Calculated properties

r2SCAN molecular dynamics gives the recoil ejection of SiBr from the surface of H/Si(111) (initially one H atop each surface Si) with 5.2 × 10¹⁴ cm⁻² of the H replaced by Br (16.42 eV of recoil energy imparted along the outward normal to the entire SiBr moiety, attached via 3 Si–Si bonds with its Si lying 2.23 Å beneath the topmost atom, 1.15 nm² simulation cell, 0 K, single run) a rise of the SiBr (at 9.63 fs) of 0.520 Å, a rise of the SiBr (at 19.78 fs) of 1.03 Å, a rise of the SiBr (at 30.3 fs) of 1.53 Å, a rise of the SiBr (at 41.35 fs) of 2 Å, a rise of the SiBr (at 54.94 fs) of 2.55 Å and a rise of the SiBr (at 67.28 fs) of 3.02 Å.